Computed values

Formula & Symmetry & Case & Functional & Remark & VBM depth below vacuum [eV] \\
\hline
(001)-oriented MgAl$_{2}$GeO$_{6}$ surface & C2/c & film 10.0 angstroms in thickness & DFT (r2SCAN) & - & 7.38 \\
Hf$_{2}$ZrSnS$_{8}$ & C2/m & 2D sheet, 3-layer slab & rVV10 & - & 6.58 \\
Sc$_{2}$CF$_{2}$ & R-3m & 2D sheet, 3-layer slab & vdW-DF2 & - & 5.31 \\
GaSF & - & 2D sheet & BLYP & - & 8.18 \\
ReSeTe & P-1 & 2D sheet, 1-layer & r²SCAN+D3(BJ) & - & 5.03 \\
Cs2TlRuF6 & Fm-3m & (110) surface, 9.8 Å film & DFT (r2SCAN) & - & 3.96 \\
GeSeTe & P2$_{1}$/m & 2D sheet, 1-layer & DFT (LDA) & - & 4.78 \\
SbBO$_{3}$ & - & Ti atom occupying a Sb lattice site in a sheet, substituted fraction x = 1/6 & BEEF-vdW & doubtful & 4.04 \\
(100)-oriented GaAlN$_{2}$ surface & Pna2$_{1}$ & film 8.2 angstroms in thickness & hybrid DFT (HSE06) & - & 6.34 \\
(100)-oriented stannite CuZn$_{2}$InS$_{4}$ surface & - & film 13.6 angstroms in thickness & DFT-PBEsol & - & 5.11 \\
(11-20)-oriented Rb$_{2}$NaMnH$_{6}$ surface & P-3m1 & film 5.9 angstroms in thickness & DFT-PBEsol & - & 1.86 \\
(11-20)-oriented RbLiHgF$_{6}$ surface & P312 & film 10.8 angstroms in thickness & DFT (r2SCAN) & - & 8.23 \\
Ti$_{2}$Pt$_{3}$Se$_{10}$ & C2/m & 2D sheet, 2-layer slab & rVV10 & - & 5.21 \\
SiAsS & - & neutral Si vacancy in a sheet, simulation box of 36 atoms & HSE12s & - & 6.02 \\
(010)-oriented MgBe$_{2}$Te$_{3}$ surface & Cc & film 12.6 angstroms in thickness & hybrid DFT (HSE06) & - & 5.78 \\
InCrS$_{3}$ & - & neutral S vacancy (next to 1 Cr and 2 In) in a sheet, simulation box of 20 atoms & DFT-PBEsol & doubtful: this method may have relaxed the cell to another structure than the given one & 5.77 \\
(100)-oriented AgBO$_{2}$ surface & C2/c & film 8.7 angstroms in thickness & TASK & - & 6.15 \\
YHBrI & P6$_{3}$mc & 2D sheet, 1-layer & mTASK & doubtful & 6.45 \\
(110)-oriented Zn$_{2}$SeTe surface & I-42d & film 14.5 angstroms in thickness & r²SCAN+rVV10 & - & 5.66 \\
(100)-oriented Cd$_{2}$Zn$_{3}$S$_{4}$Se surface & I-4m2 & film 5.9 angstroms in thickness & DFT-PBEsol & - & 5.62 \\
(010)-oriented Ga$_{4}$P$_{3}$Sb surface & Cm & film 5.9 angstroms in thickness & DFT (r2SCAN) & - & 5.39 \\
Zn4STe3 & I-42m & (100) surface, 8.8 Å film & DFT-PBEsol & - & 4.75 \\
(110)-oriented rutile MgF$_{2}$ surface & P4$_{2}$/mnm & film 16.4 angstroms in thickness & DFT (LDA) & - & 9.21 \\
(010)-oriented BeHgS$_{2}$ surface & Pmn2$_{1}$ & film 15.3 angstroms in thickness & HISS & - & 6.25 \\